monoclinic AgSbSe4Sn2 (P2/m) / r2SCAN+rVV10 / perceptual lightness L* 81 / color coordinate a* 1 / CIELAB b* (+ yellow, − blue) 3 / metric chroma C*ab 4